HSE run on monoclinic MoRu7Co2 [Cm], neutral V_{Co} (site 1 of 2), 30-atom cell, from the pure elements (remark: doubtful: it includes the strain energy of another functional's geometry) finished: formation energy = 1.6 eV
SevenNet-l3i5+D3(BJ) (machine-learned potential) run on triclinic Zr2SO3I4 [P1] finished: formation energy = -1.4 eV/atom
optB86b-vdW run on trigonal Ge3SeTe2 [P3m1], P_{Se}, 1 in 4 (remark: doubtful: it includes the strain energy of another functional's geometry) finished: substitution energy = 1.0 eV
GGA-PBEsol run on tetragonal BaSr4Zn [P4/mmm] finished: volume = 44 Å³/atom
HSE12s run on monoclinic V2MoS6 [C2/m], 2D form, 2 layers (remark: doubtful) finished: density of states within about 0.2 eV of the Fermi level = 0.210 states/eV per atom
GGA-PBEsol run on Cr2Rh [Fd-3m], Ni substituting for Cr, 1 in 16 finished: substitution energy = 0.3 eV
r²SCAN run on tetragonal SrCa2Zn2 [P4/mbm] finished: formation energy = -0.2 eV/atom
LDA run on PbZrO3 [P21/c], F substituting for O (next to 3 Zr), 1 in 24 finished: calculated widest gap near the Fermi level = 2.616 eV, calculated gap between filled and empty levels = 0.000 eV